Simulation summary

formula, space group, case, functional, heat of formation [eV per atom], experiment
CoB2, "Pnma, #62", spin-restricted, DFT-r2SCAN, 0.07, -
Cs2Tl2Pb, "I4/m, #87", -, DFT-PBE, -0.17, -
RbTlS, "C2/m, #12", -, DFT-PBEsol, -0.69, -
V4GaSiSb2, "I4/mcm, #140", -, DFT-r2SCAN, -0.12, -
spinel Lu2MgS4, -, -, DFT-HSE06, -2.08, -
U3P3S, "Cc, #9", -, DFT-r2SCAN, -1.39, -
Cr2VMoO8, "Cm, #8", -, r2SCAN+U, -2.23, -
Sr2CaF6, "P-3m1, #164", -, DFT-r2SCAN, -4.23, -
Zr2PTe2, "P-3m1, #164", -, r2SCAN+rVV10, -1.28, -
Y2Fe2Br, "P6_3/mmc, #194", -, DFT-r2SCAN, -0.56, -
Sr2NiRhO6, "Fm-3m, #225", -, DFT-r2SCAN, -1.83, -
Ca2CuNiN2, P42/mnm, -, DFT-r2SCAN, -0.69, -
NbVOF5, "I4mm, #107", -, r2SCAN+U, -3.22, -
Ba2PbCl6, "P-62m, #189", -, r2SCAN+rVV10, -2.50, -
Rb3GdCl6, "R-3c, #167", -, r2SCAN+rVV10, -2.48, -
Cr23C6-type Ni20Al3B6, -, -, DFT-r2SCAN, -0.40, -
Zr4Cd2In, Cmmm, -, DFT-r2SCAN, -0.21, -
siderite (FeCO3), "R-3c, #167", -, DFT-PBE, -1.17, "formation enthalpy -172.4 kcal/mol (siderite, 298 K)"
LiEuAlO3, "Cc, #9", -, DFT-r2SCAN, -2.91, -
C3H7O3Br, "P1, #1", -, r2SCAN+D4, -0.47, -
TiTaSe, "P4/nmm, #129", -, optB86b-vdW, -0.77, -
MgZr4Nb5, "P4/mmm, #123", -, DFT-r2SCAN, 0.04, -
PuVB4, "Cmmm, #65", -, DFT-PBE, -0.61, -
Sr2Ru3O10, C2/m, -, DFT-r2SCAN, -1.65, -